Q: What does HISS give for a V_O–2F complex near the Si4O5N2/Si(001) interface (in the silicon, 0.6 Å away from interface 2) (remark: one site in one model; a metastable level in HSE06; a nearby site is lower; a lower state of another sort isn't counted; the same calculation in HSE06 missed its lab check)?
A: The transition level above valence band of Si (+2/+1) is 0.20 eV.

Q: What does HSE06 give for interstitial O near the interfaces of HfO2 over SiO2 on Si(001) (2.7 Å into the amorphous SiO2 from interface 2, the first interface of SiO2 with HfO2, bonded to 2 Si at charge -1, bonded to 2 Si at charge -2) (remark: one site in one model; its rebonding leaves an atom further out short of a bond; not converged with the cell's size; this method missed its lab check)?
A: The transition level above valence band of Si (-1/-2) is 0.88 eV, the transition level below conduction band of Si (-1/-2) is 0.25 eV, the transition level above valence band of amorphous SiO2 (-1/-2) is 4.57 eV, the transition level below conduction band of amorphous SiO2 (-1/-2) is 2.90 eV, the transition level above valence band of amorphous HfO2 (-1/-2) is 4.07 eV and the transition level below conduction band of amorphous HfO2 (-1/-2) is 1.48 eV.

Q: What does TASK give for interstitial H near the interface of SiO2 on Si(111) (0.1 Å into the amorphous SiO2 from interface 1, bonded to 2 Si at charge +1, bonded to 1 Si at charge -1) (remark: one site in one model; a metastable level in HSE06; the same calculation in HSE06 missed its lab check)?
A: The transition level above valence band of Si (+1/0) is 0.44 eV.

Q: What does HSE06 give for a V_N–2H complex near the Si3N4/Si(001) interface (2.1 Å from interface 1 on the amorphous Si3N4 side) (remark: one site in one model; includes a wider rearrangement of the stack; the defect moves or rebonds away from this site; this method missed its lab check)?
A: The transition level above valence band of Si (+3/-1) is 0.15 eV.

Task: estimate the HSE06 result for H interstitial near the Al2O3–Si(001) interface (6.3 Å into the amorphous Al2O3 from interface 1, the upper (001) face of Si against Al2O3, bonded to 1 O at charge +1, bonded to 2 Al at charge -1) (remark: one site in one model; one charge is only metastable; includes a wider rearrangement of the stack; not converged with the cell's size; its depth differs with its charge; this method missed its lab check).
Answer: transition level above valence band of Si (+1/-1) 1.17 eV, transition level below conduction band of Si (+1/-1) -0.04 eV, transition level above valence band of amorphous Al2O3 (+1/-1) 3.86 eV and transition level below conduction band of amorphous Al2O3 (+1/-1) 1.58 eV

Q: What does r2SCAN give for a vacant O site near the interface of the Hf0.5Zr0.5O2/SiO2 stack on the (001) face of Si (1.1 Å into the amorphous Hf0.5Zr0.5O2 from interface 2, the first interface of SiO2 with Hf0.5Zr0.5O2, at a site bonded to 1 Hf + 2 Zr) (remark: one site in one model; not converged with the cell's size; a lower structure may be missing; the same calculation in HSE06 missed its lab check)?
A: The transition level above valence band of Si (+2/0) is 0.63 eV.

Q: What does HSE06 give for B on Si's site with added H near the interface of HfO2 on Si(001) (0.0 Å into the amorphous HfO2 from interface 1, the upper (001) face of Si against HfO2) (remark: one site in one model; the passivant doesn't stay bonded at the defect; includes a wider rearrangement of the stack; this method missed its lab check)?
A: The transition level above valence band of Si (+2/0) is 0.63 eV.

Task: estimate the HISS result for three-coordinate N bonded to three Si atoms in place of a dangling-bond Si near the Si2N2O/Si(001) boundary (in the silicon, 1.0 Å away from interface 2) (remark: one site in one model; one charge is only metastable; the same calculation in HSE06 missed its lab check).
Answer: transition level above valence band of Si (-1/-2) 1.93 eV